First-principles data

formula & space group & method & result \\
\hline
RbAg$_{2}$MoBr$_{8}$ & P-1, triclinic & r2SCAN+U+rVV10 & nearest-neighbour bond length d(Mo–Br) 2.54 Å; nearest-neighbour bond length d(Ag–Br) 2.67 Å; nearest-neighbour bond length d(Rb–Br) 3.34 Å \\
Rb$_{2}$TiW$_{3}$O$_{12}$ & C2, monoclinic & r²SCAN & nearest-neighbour bond length d(W–O) 1.79 Å; nearest-neighbour bond length d(Ti–O) 1.91 Å; nearest-neighbour bond length d(Rb–O) 2.91 Å \\
FrH$_{2}$I & Pmmn, orthorhombic & r2SCAN+rVV10 & H–H nearest-neighbor distance 0.75 Å; nearest-neighbour bond length d(H–I) 3.12 Å; nearest-neighbour bond length d(Fr–H) 3.32 Å \\
SrCa$_{2}$LaAu$_{4}$ & R-3m, rhombohedral & r²SCAN & nearest-neighbour bond length d(La–Au) 3.12 Å; nearest-neighbour bond length d(Ca–Au) 3.16 Å; nearest-neighbour bond length d(Sr–Au) 3.24 Å \\